DFT results

| compound | symmetry | case | method | remark | result |
|---|---|---|---|---|---|
| NaTlO$_{2}$ | I4$_{1}$/amd | - | r2SCAN meta-GGA | - | volume 13 Å³/atom |
| PtNi$_{2}$Si$_{4}$ | R-3m | (11-20) slab, film thickness 9.2 Å | HSE03 | doubtful | density of states within about 0.2 eV of the Fermi level 0.257 states/eV per atom |